First-principles data

Calculations on WVO4 (P21/c) (spins ferromagnetic) with r2SCAN yield a density of electronic states g(E) within roughly 0.4 eV on either side of the Fermi level of 0.317 states/eV per atom, a near-EF spin polarization of 54.75 % and a largest single-site spin moment (m_max) of 2.015 μB.
Calculations on ZrWNi (Imma) (no spin) with PBE yield a density of electronic states g(E) within roughly 0.4 eV on either side of the Fermi level of 1.230 states/eV per atom and a ΔE relative to the ferromagnetic (FM) start of 2.04 meV per Ni atom.
Calculations on K3W4O12 (Im-3m) with r2SCAN yield a density of electronic states g(E) within roughly 0.4 eV on either side of the Fermi level of 0.175 states/eV per atom.
With PBE, we obtain for IrNi intermetallic (R-3m) a density of electronic states g(E) within roughly 0.4 eV on either side of the Fermi level of 1.639 states/eV per atom.
Calculations on Li9Sn4 (P63/mmc) with PBE+D3 yield a density of electronic states g(E) within roughly 0.4 eV on either side of the Fermi level of 0.237 states/eV per atom.
With r2SCAN, we obtain for indium antimonide (InSb) (Cmcm) a density of electronic states g(E) within roughly 0.4 eV on either side of the Fermi level of 0.377 states/eV per atom and an energy relative to the rock-salt phase of -15.91 meV atom⁻¹.
Calculations on Fe3Li3TeO8 (R-3m) (+1.6% uniaxial deformation along [0001]) with PBEsol (remark: doubtful) yield a density of electronic states g(E) within roughly 0.4 eV on either side of the Fermi level of 0.396 states/eV per atom and a near-EF spin polarization of -86.58 %.
Calculations on tantalum tungsten molybdenum selenide (TaWMo2Se8) (P-6m2) (-2.4% (0001) biaxial strain) with PBE+D3(BJ) yield a density of electronic states g(E) within roughly 0.4 eV on either side of the Fermi level of 0.230 states/eV per atom, a total energy per atom referenced to zero strain of 16.95 meV atom⁻¹ and a mean in-plane normal stress in the tension-positive convention of -5.701 GPa.
Calculations on lithium hafnium oxide (Li7HfO6) (R3) with r2SCAN yield a density of electronic states g(E) within roughly 0.4 eV on either side of the Fermi level of 0.393 states/eV per atom.
With PBE, we obtain for daubréelite (Cr2FeS4) (-1.5% (001) biaxial strain) (remark: not the ground state; doubtful) a density of electronic states g(E) within roughly 0.4 eV on either side of the Fermi level of 0.662 states/eV per atom and a near-EF spin polarization of -36.92 %.
With PBEsol, we obtain for chromium niobium nitride (CrNbN2) (P-6m2) (antiferromagnetic order between adjacent (10-11) planes) a density of electronic states g(E) within roughly 0.4 eV on either side of the Fermi level of 0.579 states/eV per atom, a largest single-site spin moment (m_max) of 0.691 μB and an energy referenced to the state obtained from a ferromagnetic (FM) initial guess of -6.94 meV per Cr atom.
Calculations on CuTi4AlSe8 (F-43m) with LDA yield a density of electronic states g(E) within roughly 0.4 eV on either side of the Fermi level of 0.636 states/eV per atom, a near-EF spin polarization of 17.54 % and a largest single-site spin moment (m_max) of 0.369 μB.